DFT results

We ran PET-MAD-S 1.6 (machine-learned potential) on RuSi [P213] (on the lattice of CoSi) and found that its bulk modulus is 468 GPa.
We ran PBE on CSi3 [P3m1] and found that its volume is 15 Å³/atom.
When Ta3TiB4 [Pm-3m] (on the lattice of Ta3TiC4) is calculated with PBE, the mean distance to the nearest neighbour is 2.224 Å and the mean distance from the B site to its 6 nearest neighbours is 2.224 Å.
When MgO [Fm-3m] is calculated with PBE, the mean electronic relative permittivity is 3.226, the long-wavelength refractive index (mean over directions) is 1.796 and the birefringence (extraordinary less ordinary index) is 0.000. As measured, it has an electronic permittivity of 3 (NaCl type) and a refractive index of 1.74 (mean index).
When NiAgCu2 [R3m] (uniaxially strained by +1% along [0001]) is calculated with PBE, the mean transverse strain is -0.263 %.
We ran HSEsol on TiWO5 [I4mm] (at 20 GPa) and found that its theoretical smallest direct gap is 2.357 eV.
When ordered Hf0.5Zr0.5O2 [P-4m2] is calculated with PBE, the volume is 11 Å³/atom.
We ran PBEsol on HfTiN [Pmn21] ((010) in-plane biaxial strain of +1.2%) and found that its longest distance from Hf to its first shell of neighbours is 2.214 Å and its strain normal to the (010) plane is -1.386 %.